With DFT-PBE, we obtain for Co<sub>5</sub>Cu<sub>2</sub>Li<sub>2</sub>O<sub>10</sub> (P-3m1, no. 164) (compare: mixture) a volume in PBE of 9.55 Å³ per atom, a formation energy in PBE of -1.136 eV per atom and a largest moment on an atom in PBE of 0.34 μB.
Calculations on HfSrRb<sub>2</sub>O<sub>4</sub> (P2/c, no. 13) (compare: mixture) with DFT-PBE yield a volume in PBE of 17.58 Å³ per atom and a formation energy in PBE of -2.484 eV per atom.